Computed values

Q: What does PET-OMat-S (machine-learned potential) give for TaTi2 in Fd-3m, no. 227?
A: The lowest optical phonon at the zone centre (negative if imaginary) is -96.16 cm⁻¹.